DFT results

HSE03 predicts that an isolated sheet of ordered InSe0.5S0.5 (-1% biaxial strain in its plane) (remark: doubtful) has a conduction band minimum below the vacuum level of 4.34 eV.
DFT-PBE predicts that Ga3As2Sb (space group No. 8) (-1.6% uniaxial strain along [001]) has a V/N of 25.7 Å³/atom.